First-principles data

polar o-phase (Pca21) Hf$_{0.5}$Zr$_{0.5}$O$_{2}$ (101) film with 12 layers of metal ions and vacuum on both sides, spontaneous polarization along c, Hf/Zr/Hf/Zr plane sequence, 3 H$_{2}$O/37 Å² adsorbed on each face, 1 H⁺/37 Å² shifted from the + face to the − face; r2SCAN+rVV10 (remark: not checked against measurements); change from the bulk in the spacing between cation layers 1 and 2 (counted from the polarization's positive face) -9.7 %; change from the bulk in the spacing between cation layers 2 and 3 (counted from the polarization's positive face) 4.8 %; change from the bulk in the spacing between cation layers 3 and 4 (counted from the polarization's positive face) -2.1 %; change from the bulk in the spacing between cation layers 4 and 5 (counted from the polarization's positive face) 0.3 %; change from the bulk in the spacing between cation layers 5 and 6 (counted from the polarization's positive face) -0.2 %; change from the bulk in the spacing between cation layers 6 and 7 (counted from the polarization's positive face) -0.1 %
polar o-phase (Pca21) ZrO$_{2}$ (110) film with 7 layers of metal ions and vacuum on both sides, polar axis along c, clean surfaces; r2SCAN+rVV10 (remark: this method missed its lab check); change from the bulk in the spacing between cation layers 1 and 2 (counted from the face with the higher vacuum level) -10.9 %; change from the bulk in the spacing between cation layers 2 and 3 (counted from the face with the higher vacuum level) 5.6 %; change from the bulk in the spacing between cation layers 3 and 4 (counted from the face with the higher vacuum level) -0.5 %; change from the bulk in the spacing between cation layers 4 and 5 (counted from the face with the higher vacuum level) -2.9 %; change from the bulk in the spacing between cation layers 5 and 6 (counted from the face with the higher vacuum level) 7.0 %; change from the bulk in the spacing between cation layers 6 and 7 (counted from the face with the higher vacuum level) -16.6 %
freestanding (111)-oriented monoclinic HfO$_{2}$ (P21/c) thin film with a thickness of 5 cation layers, surface substitution 3 O → 2 N, coverage 1 per 49 Å² on each side; r2SCAN+rVV10 (remark: not checked against measurements); change from the bulk in the spacing between cation layers 1 and 2 (counted from the surface, mean of both faces) -2.6 %; change from the bulk in the spacing between cation layers 2 and 3 (counted from the surface, mean of both faces) 0.1 %